First-principles data

Q: What does TM give for CoNiAgAl3 intermetallic [No. 139] (I4/mmm atomic arrangement with 100% mixed pairs)?
A: The electronic DOS in a window of about ±0.4 eV centered on the Fermi energy is 0.519 states/eV per atom.